Computed values

We ran DFT (PBE) on Ga$_{7}$P$_{6}$As in R3m, no. 160 (+2.25% shear deformation between [0001] and [1-100]) and found that its ⟨d$_{NN}$⟩ is 2.387 Å, its min. P–1NN distance is 2.379 Å and its distance from phosphorus to the furthest atom in its first coordination sphere is 2.398 Å.